crystal & space group & case & theory & remark & result \\
\hline
TaSi$_{2}$ & P6$_{2}$22, No. 180 & paired Ta and Si vacancies & DFT-r2SCAN & not checked against measurements; a lower path may exist & saddle-point volume minus initial-state volume for a jump along c 0.0 Å³; ν* (Vineyard), ∥ c 27 THz; absolute value of the imaginary vibrational frequency at the transition state for the jump along the c axis 2.2 THz \\
Br⁻ production by DEA to gas-phase SnBr$_{2}$I with SnBrI as the neutral fragment & - & - & PBE0-D3(BJ)//ωB97X-D3(BJ) & not checked against measurements & thermochemical threshold at 0 K -1.64 eV \\
surface reaction NH$_{2}$_ads + O_ads → NH_ads + OH_ads on Si-terminated NiSi$_{2}$(111) & - & - & r²SCAN+rVV10//rev-vdW-DF2 & not checked against measurements & Δ$_{r}$E for separately adsorbed species 0.20 eV \\
gas-phase abstraction pathway from MoI$_{4}$ + SiH$_{3}$ to MoI$_{3}$ + SiH$_{3}$I & - & - & ωB97M-V//ωB97X-D3(BJ) & this method missed its lab check on activation energies & enthalpy of activation at 298 K relative to the separated reactants on the quartet path -81.4 kJ mol⁻¹ \\
gaseous BHF2⁺ & - & doublet, much stretched, cation of: difluoroborane & ωB97X-D3(BJ) & DFT may falsely share the charge between the ion's pieces & r(B-H) 1.616 Å; shortest boron–fluorine distance 1.255 Å \\
amorphous In-Ga-Zn oxide (In:Ga:Zn = 1:3:2) & - & Zn atom (bonded to 4 O; 2.56 Å from the defect) at interstitial H (charge +1; as a hydroxyl; nearest metals Ga at 2.5 Å, Zn at 2.6 Å, Zn at 2.6 Å, Zn at 2.7 Å and Zn at 2.7 Å) & DFT-r2SCAN & such values missed their lab check; a learned potential made the glass; the sign means little, as η is near 1 & ⁶⁷Zn NQCC (C_Q) 24.8 MHz; asymmetry η$_{Q}$ of the quadrupole coupling tensor 0.94 \\
bare Cu(111) & - & reaction Hf(MeCp)2Me(OMe) → Hf(MeCp)2(OMe)* + Me* (Hf(MeCp)2Me(OMe) = methoxo(methyl)bis(methylcyclopentadienyl)hafnium) at a full inhibitor layer of aniline (bound by aniline → C6H6N* + ½ H2; 5.4 per nm²), less one molecule per cell,, 1.48 nm² cell & optB88-vdW//r²SCAN+rVV10 & not checked against measurements; a surface atom is drawn up, over an unknown barrier & ΔE$_{rxn}$ (separated reactants → adsorbed products) 1.02 eV \\
(001)Si/SiO$_{2}$ structure (model no. 2) & - & O atom (bonded to 2 Si at 1.59 to 1.84 Å with an angle of 90°; 0.0 Å from the defect's centre; 2.6 Å into the amorphous SiO2 from the interface) at an O dangling bond (backed by one Si) (charge -1; 2.6 Å into the amorphous SiO2 from the interface) in a stack & r²SCAN ΔSCF on HSE06 geometries & atoms' shifts narrowly missed their lab check; one small model of the interface & O 1s chemical shift from the average binding energy in the bulk-like region of the amorphous SiO$_{2}$ in the absence of the defect -3.20 eV \\
Al$_{3}$Zr & I4/mmm, No. 139 & point defect Ru$_{Al}$, Al sublattice 4d, Strukturbericht D0_23 & RPBE + defect scattering theory & not checked against measurements & direction-averaged residual resistivity per atomic percent in the dilute limit 62.2 μΩ cm per at.% \\
the aqueous equilibrium [Cd(H2O)7]²⁺ + C6H4N3⁻ ⇌ [Cd(C6H4N3)(H2O)5]⁺ + 2 H2O & - & ligand, in any protonation state: benzotriazole & ωB97M-V/SMD//B3LYP-D4 with 12 explicit outer waters & this method missed its lab check; the method's mean absolute error on like measurements is 1.8 log units & base-10 logarithm of the binding constant K at 25 °C 4.1; standard Gibbs free energy of reaction at 25 °C -23.4 kJ mol⁻¹ \\
wet-etch step in which aqueous HF$_{2}$⁻ breaks the Ge-Si bond of the SiGe cluster model Ge(SiH$_{3}$)F$_{2}$-SiH$_{3}$ & - & explicit solvation by 3 further H2O, 1 mol dm⁻³ etchant, by an associative mechanism & r²SCAN-D4/SMD//B3LYP-D4 & this method missed its lab check; B3LYP-D4 and ωB97M-V disagree, so the saddle may be misplaced; ωB97M-V's barriers for Ge and SiGe are far above those from measured etch rates & maximum Gibbs energy rise from the reactants or any minimum to a later transition state at 25 °C 129.0 kJ mol⁻¹; log10 of the Eyring rate constant per bond (s⁻¹) at 25 °C and 1 M etchant -9.8 \\
a-GaZnO (Ga:Zn = 5:1) & - & O atom (bonded to 3 Ga; 2.83 Å from the defect) at an O vacancy holding one H (charge +1; as H on metal; the missing O was bonded to 3 Ga; nearest metals Ga at 1.7 Å, Ga at 1.8 Å, Ga at 2.2 Å, Ga at 3.5 Å and Ga at 3.5 Å) & LAK on r²SCAN geometries & such values missed their lab check; a learned potential made the glass & ¹⁷O C_Q 5.82 MHz \\